Calculated properties

LAK + defect scattering theory gives C in an interstitial position paired with a Cu monovacancy in AlCu3 (Pmmn) (Cu vacancy on Wyckoff position 4e, cell setting a < b) (remark: not checked against measurements) a residual resistivity in the dilute limit (averaged over directions) of 13.0 μΩ cm per at.%.
rev-vdW-DF2 predicts that the dissociation of adsorbed SiH2I2 into adsorbed SiHI2 and H on the Co-covered, Si-terminated CoSi2(111) surface (5.4 Co nm⁻²) (surface cell area 1.12 nm²) (remark: this method missed its lab check on clean surfaces' barriers; no saddle was found on the path; it binds differently on the clean surface; the clean surface's value is doubtful) has an energy of the proposed path's top less that on the clean surface, both relative to the gas of -2.63 eV.